With DFT-PBEsol, we obtain for an Al dopant on a Mg site (site 2 of 3) in Cu4 Mg5 Rh1 (P4/mmm) (1 in 20) (remark: doubtful) a substitution energy E_sub of -0.44 eV.